## Rb2HgGeSe4 (space group I-4)
DFT-PBEsol results
calculated lowest direct band-gap energy E$_{dir}$: 1.049 eV

## Sr$_2$AgO$_2$Br (space group #166)
DFT-HSE06 results
calculated E$_g$: 4.14 eV

## Ti$_2$Pt$_2$GeSi (space group #160)
SCAN+rVV10 results
remark: doubtful: it includes the strain energy of another functional's geometry
formation energy per atom: -1.20 eV per atom

## Mn$_2$Fe$_3$Ni$_2$ (space group #12), (1 0 0) facet, 4.9 Å slab
DFT-PBEsol results
remark: not the ground state
E$_{surf}$: 3.12 J/m²

## RuCo2Cu2Al5 (space group Amm2)
DFT-r2SCAN results
longitudinal sound speed in the polycrystalline material: 6.658 km/s
polycrystalline shear wave velocity: 3.824 km/s
Θ$_D$ (elastic): 545.5 K

## Mg$_2$Zn$_3$S$_5$ (space group #119), (1 0 0) facet, 5.8 Å slab
DFT-PBEsol results
E$_{surf}$: 0.60 J/m²

## W$_3$Mo$_3$Cr$_2$N$_8$ (space group #156)
rev-vdW-DF2 results
DOS within ~0.4 eV of E$_F$: 0.518 states/eV per atom

## Cd$_5$ZnS$_3$Se$_3$ (space group #156), neutral Cd vacancy (V$_\text{Cd}$) (site 2 of 5), 36-atom supercell
DFT (LDA) results
remark: doubtful
total magnetic moment per cell: 0.157 μ_B
maximum atom-resolved spin moment: 0.026 μ_B

## Be$_2$SnSiAs$_4$ (space group #82)
DFT-r2SCAN results
CBM effective mass: 0.30 m₀

## diindium sulfide (space group #166), Pb-for-In substitution (Pb$_\text{In}$) (3-fold site), 1 of 16 replaced
DFT-HSE06 results
DOS within ~0.4 eV of E$_F$: 0.283 states/eV per atom

## MgHf2O5 (space group Cmcm)
DFT (LDA) results
calculated lowest direct band-gap energy E$_{dir}$: 4.778 eV

## FeSeS (space group #14), (0 1 0) facet, 13.8 Å slab
r²SCAN+rVV10 results
calculated E$_g$: 0.36 eV